DFT-r2SCAN predicts that the Ho-Ni-Al compound HoNiAl2 (Cmcm, #63) (remark: 4f moments left out) has a magnetic moment of 0.00 μB/atom.
DFT-PBE predicts that the Ba-Bi compound Ba2Bi3 (Pmmm, #47) has a magnetic moment of 0.00 μB/atom.